First-principles data

## MgHg2Se3 in Imm2
r2SCAN+rVV10 results
crystal density: 6.56 g cm⁻³
energy relative to competing phases: 34 meV/atom
cohesive energy: 2.51 eV per atom

## CuAu-ordered InGaSb2 in P-4m2
HSEsol results
computed lowest direct bandgap: 0.44 eV
computed band gap including spin-orbit coupling: 0.17 eV
crystal density: 5.75 g cm⁻³
energy relative to competing phases: 17 meV/atom
experiment: Ga0.5In0.5Sb (alloy, F-43m): band gap = 0.43 eV, band gap = 0.34 eV

## Ru3Rh5 in Pmm2
r2SCAN meta-GGA results
formation energy: 0.01 eV per atom

## Nd3UO6Cl3 in P6_3/m
r2SCAN+rVV10 results
mean atomic volume: 16.1 Å³/atom